Calculated properties

| compound | system | theory | remark | result |
|---|---|---|---|---|
| multilayer WSe$_{2}$ (layers: 5, stacking: AbA BcB AbA CaC AbA) | sites lettered from the bottom, anions in capitals | r²SCAN+rVV10 | - | separation of the closest atomic planes of layers 1 and 2 (numbered bottom to top) 3.276 Å; separation of the closest atomic planes of layers 2 and 3 (numbered bottom to top) 3.268 Å; separation of the closest atomic planes of layers 3 and 4 (numbered bottom to top) 3.269 Å; separation of the closest atomic planes of layers 4 and 5 (numbered bottom to top) 3.277 Å |
| Be/O co-doped AlN (8.33% Be on metal sites, 8.33% O on anion sites) constrained to the flat-layered hexagonal geometry | stress-free, one quasi-random Al44Be4N44O4 cell | GGA-PBEsol | not checked against measurements | relative energy with respect to the wurtzite phase 185.9 meV per formula unit |
| PH$_{3}$ adsorbed on the clean GaN(10$\bar{1}$0) surface | coverage 1.01 per nm², intact | r²SCAN+rVV10 | - | shortest P-Ga bond length between adsorbate and surface 2.49 Å; largest change in d(P–H) from the free to the adsorbed molecule -0.015 Å |
| outward diffusion of N at the Ta(110) surface | 1.6 N atoms/nm², from its most stable site 2.15 to 4.3 Å deep to that up to 2.15 Å deep | RPBE + harmonic transition-state theory on rescaled rev-vdW-DF2 geometries and vibrations | - | lg(k/s⁻¹) at 200 °C -6.5; lg(k/s⁻¹) at 300 °C -3.1; lg(k/s⁻¹) at 400 °C -0.7 |